Computed values

tetragonal cesium uranate (I4/mmm, No. 139), +2.25% biaxial strain in the (001) plane, other dimensions held; r²SCAN+D3(BJ); energy relative to the unstrained cell 10.44 meV/atom; mean in-plane stress, positive in tension 3.414 GPa
orthorhombic Sc₄AsSe₃ (Cmmm, No. 65), +1.5% uniaxial strain along [010]; SevenNet-l3i5 (machine-learned potential); energy relative to the unstrained cell 1.789 meV/atom; uniaxial stress, positive in tension 1.820 GPa
Sr4CaZn (P4/mmm), -3.6% biaxial strain in the (001) plane, other dimensions held; PET-MAD-S 1.6 (machine-learned potential); energy relative to the unstrained cell 12.26 meV/atom; mean in-plane stress, positive in tension -1.308 GPa
hexagonal ordered Mg₀.₅Zn₀.₅Se (P6̄m2, No. 187), +3% uniaxial strain along [0001], other dimensions held; LDA; energy relative to the unstrained cell 5.775 meV/atom; uniaxial stress, positive in tension 2.553 GPa
Nb4V2Mo3 (P-3m1), +2% biaxial strain in the (0001) plane, other dimensions held; GGA-PBEsol (remark: doubtful); energy relative to the unstrained cell 16.89 meV/atom
tetragonal Sc₅In₄Ge (P4/mmm, No. 123), +1.5% biaxial strain in the (110) plane; PET-OMat-S (machine-learned potential); energy relative to the unstrained cell 3.068 meV/atom; mean in-plane stress, positive in tension 1.456 GPa
rutile germanium dioxide (P4₂/mnm, No. 136), +1% uniaxial strain along [100]; PET-OMat-S (machine-learned potential); energy relative to the unstrained cell 0.448 meV/atom; uniaxial stress, positive in tension 1.715 GPa
wolframite-type gallium tantalate (P2/c, No. 13), +3% biaxial strain in the (001) plane, other dimensions held; GGA-PBEsol (remark: doubtful: two programs disagree under PBEsol); energy relative to the unstrained cell 26.87 meV/atom